Calculated properties

r²SCAN+rVV10 gives Cu(111) slab, initially bare, with Cl surface coverage of 18.2 atoms per square nanometre (A = 0.66 nm² per surface cell) (remark: a rebuilt layer, which a real surface needn't reach; from a provisional projection; r2SCAN+rVV10's magnetism here may be an artefact) a mean Cl-Cu ICOHP (added Cl bonded to 3 Cu) of -1.30 eV and a mean Cl-Cu bond order ICOBI (added Cl bonded to 3 Cu) of 0.18.